{"compound": "amorphous form of InGaZnO4", "system": "Zn atom (neighbours O at 1.94, 2.02, 2.08 and 2.24 Å; H at 1.78 Å; nearest metal Zn at 2.93 Å; 1.78 Å from the defect) at interstitial H (charge -1; as H on metal; nearest metals Zn at 1.8 Å, Ga at 1.8 Å, In at 2.1 Å, In at 2.7 Å and Zn at 3.1 Å)", "method": "LAK on r2SCAN geometries", "remark": "such values missed their lab check; a learned potential made the glass; usually not the lowest form at this charge; the sign means little, as η is near 1", "quadrupole coupling C_Q of ⁶⁷Zn [MHz]": 27.2, "field-gradient asymmetry η": 0.89}